## diffusion of the pair of substitutional S and a vacancy on Co sites along the Σ11 (113)[1-10] symmetric tilt grain boundary in fluorite CoSi2
DFT-r2SCAN results
remark: not checked against measurements; a lower path may exist
E$_m$ along [1$\bar{1}$0]: 4.29 eV

## α-cristobalite SiO$_2$(101) at a hydroxyl coverage of 4.9 nm⁻² (one OH per silanol Si), reaction O-H* + Ta(OMe)5 → O-Ta(OMe)4* + MeOH (first ligand exchange), simulation box cross-sectional area: 1.63 nm2
rev-vdW-DF2//r2SCAN+rVV10 results
remark: r2SCAN+rVV10 missed its lab check on barriers
reaction barrier with respect to the adsorbed initial state: 0.00 eV
energy of the activated complex with the isolated reactants taken as zero: -1.32 eV
E(TS) − E(adsorbed products): 0.43 eV
maximum rise in energy from any state to a later one on the full reaction and desorption profile: 0.96 eV

## ferroelectric orthorhombic HfO$_2$, substitutional scandium impurity at the hafnium site, spin magnetic moments of 2 and 1 μB in charge states +1 and 0, respectively
HSE06 + one-dimensional multiphonon theory results
remark: the same atoms are lower as another defect; from an extrapolated curve; such values missed their lab check badly, and real capture can be far faster
hole capture cross section by direct multiphonon emission at 300 K for the defect in charge state 0: 2.8e-15 cm²
hole capture cross section by direct multiphonon emission at 150 K for the defect in charge state 0: 1.6e-15 cm²
hole capture cross section by direct multiphonon emission at 450 K for the defect in charge state 0: 3.8e-15 cm²
nonradiative hole capture coefficient at 300 K, direct multiphonon emission, for a centre initially in charge state 0: 1.8e-08 cm³/s
apparent activation energy E$_σ$ for hole capture at charge 0, from the cross-section near 300 K: 0.02 eV

## amorphous 2:1:1 indium-gallium-zinc oxide, O atom (neighbours Zn at 2.07 Å (which has 4 O), In at 2.15 Å (5 O), In at 2.26 Å (5 O), In at 2.35 Å (6 O)), undefected host, quenched structure no. 5, broadening width 1 eV, energies corrected to reproduce the experimental peak in ZnO
r2SCAN with a full core hole results
remark: such values missed their lab check; a learned potential made the glass
onset energy of the oxygen K-edge NEXAFS spectrum at the 0.25 Mb level: 531.32 eV
O K-edge XAS intensity-weighted average energy (IWAE, 528–548 eV): 537.87 eV
E$_{peak}$ (O K-edge XAS, peak 1 of 3): 533.3 eV
O K-edge XAS peak position (peak 2 of 3): 537.6 eV
energy of the 3rd of 3 peaks in the O K-edge XAS spectrum: 545.8 eV

## Si3 Ti5 (P6$_3$/mcm), Sb impurity, Δμ$_i$ ≤ 0 and vacancy E$_f$ ≥ 0 as the only bounds on the rich limits, no limits from other compounds
DFT-r2SCAN results
remark: not checked against measurements
equilibrium E$_a$ for interstitial diffusion from the ground-state site, Ti-rich: 4.89 eV
equilibrium E$_a$ for interstitial diffusion from the ground-state site, Si-rich: 3.06 eV

## bare Rh(111), ordered monolayer of the thiol C2H6S (R-SH → RS* + ½ H2, R = ethyl), 4.02 molecules per nm², 1 per cell
optB88-vdW on rev-vdW-DF2 geometries results
remark: this kind of calculation missed its lab check; such changes were mostly too negative; noisy by about 0.05 eV
work function difference (coated minus uncoated): -1.58 eV

## acidic hydrolytic scission of Si-H in the SiGe cluster model SiH(GeH$_3$)$_2$-H by H$_3$O⁺ in water, 3 additional explicit water molecules, 1 M etchant, direct pathway without adduct formation
ωB97M-V/SMD//B3LYP-D4 results
remark: this method missed its lab check; probably too high, as the hydronium must stay beside the bond
maximum Gibbs energy rise from the reactants or any minimum to a later transition state at 25 °C: 135.9 kJ/mol
log10 of the per-bond transition state theory rate in s⁻¹ at 25 °C in 1 M etchant: -11.0
log_10 of the second-order transition-state theory rate constant per bond in M⁻¹ s⁻¹ (25 °C, dilute limit): -11.0

## cristobalite-like GeSe2 (I-42d), interstitial Fe, with the pure elements as reservoirs
rev-vdW-DF2 with HSE06 band edges results
remark: a lower state may be missing; not checked against measurements
defect formation energy with E$_F$ halfway between the VBM and CBM: 0.73 eV
favored charge state for the Fermi level at the gap center: 1 e

## cubic diamond (C), substitutional titanium, spin magnetic moments of 0 and 1 μB in charge states 0 and -1, respectively
HISS results
generalised configuration coordinate offset ΔQ between the 0 and -1 charge states: 3.49 amu^½ Å
maximum atomic displacement between charge states 0 and -1: 0.46 Å

## bare GaN(10-10), band of the antisymmetric Ga-N stretch of N bonded to three Ga and Mo (the 3rd highest in wavenumber of 3 such; one mode per cell) at the reacting site after the step MoO2Cl2 → MoO2Cl* + Cl*, 1.0 nm² cell
r2SCAN+rVV10 results
remark: the product may have lower forms
mean bond distance of the stretching bonds: 2.024 Å
bond-projected interatomic force constant in Cartesian coordinates: 4.5 eV/Å²

## AlN in the amorphous state, reaction Al-N + H2S → Al-SH + H-N of one molecule with one Al-N bond, at one 1.81 Å bond picked for a low transition state and for a low product, with the attacked Al bonded to 4 N, and the leaving N to 4 Al at angles of 86°, 109° and 126° to the bond
PBE0-D3(BJ) on r2SCAN+rVV10 geometries results
remark: the same calculation in r2SCAN+rVV10 missed its lab check on reaction energies; a learned potential made the glass; other bonds change too; the search is unsure in glasses with a metal; the attacked bond doesn't fully break
overall reaction energy from the free gas molecule and guest-free glass to the product (negative if downhill): -0.32 eV

## sphalerite-type AlN with Mg and Ge occupying 12.5% and 12.5% of the cation sublattice, respectively, fully relaxed, single Al$_{36}$Mg$_6$Ge$_6$N$_{48}$ SQS
r2SCAN+rVV10 results
remark: not checked against measurements
ΔE vs. wurtzite (B4): 11.8 meV per formula unit

## Zr-O bond-breaking step in the wet etch of Zr(OSiH$_3$)$_2$(OH)-OSiH$_3$ (cluster model of Zr silicate) by aqueous HF with H$_3$O⁺, 3 further explicit waters, etchant at 1 mol/L, its parts already together, a second alternative to the lowest path found, a path on which the metal first binds the new group
PBE0-D3(BJ)/SMD//B3LYP-D4 results
remark: this method missed its lab check; the vibrations don't confirm a saddle; the metal has fewer neighbors than in many solids, so may react far more easily than its film; the metal may hold too few waters; ωB97M-V's barriers on metals are below measured ones; forms with a further bridge, which can be much lower, were left out
maximum Gibbs energy rise from the reactants or any minimum to a later transition state at 25 °C: 41.6 kJ/mol

## HfO$_2$:Y,Ti (antipolar Pbca, Y = 12.5% of cations, Ti = 6.25% of cations, compensating V_O = 3.12% of O sites), fully relaxed, single Hf$_{26}$Y$_4$Ti$_2$O$_{62}$ SQS
r2SCAN+rVV10 results
Q$_{Bader}$(Y), mean: 2.25 e
Q$_{Bader}$(Hf), mean: 2.72 e
Q$_{Bader}$(Ti), mean: 2.30 e
Q$_{Bader}$(O), mean: -1.36 e

## Cu (Fm$\bar{3}$m), (111) cleavage through a layer of substitutional Bi on Cu sites, Γ_Bi = 9.04 nm⁻² (1 per 2 primitive 2D cells), cell charge q = 0, cleaved between atomic planes spaced by 2.06 Å
r2SCAN+rVV10 on r2SCAN geometries results
remark: not checked against measurements; the guests by themselves already part the crystal
change in the work of rigid separation from the pure host value, per bismuth atom: -1.60 eV
critical stress σ$_c$ for rigid cleavage, estimated at the r²SCAN peak-stress opening: 7.48 GPa
peak traction change Δσ$_{max}$/σ$_{max}$,0 relative to the pure crystal (estimated at the r²SCAN peak opening): -69.0 %

## clean Pd(111), C atom (in C2H6Al; bonded to 3 H and Al) of the adsorbed product of the step AlMe3 → AlMe2* + Me*, surface concentration Γ = 0.95 nm⁻²
r2SCAN ΔSCF on r2SCAN+rVV10 geometries results
remark: not checked against measurements; the product may have lower forms
ΔBE(C 1s) vs. C bonded to 3 H and Al in AlMe3(g) (adsorbate-free surface work function added): -0.90 eV
initial-state part of the C 1s shift (relative to C bonded to 3 H and Al in gaseous AlMe3, after adding the adsorbate-free surface's work function): 1.12 eV
final-state (screening) part of the C 1s shift (relative to C bonded to 3 H and Al in gaseous AlMe3, after adding the adsorbate-free surface's work function): -2.02 eV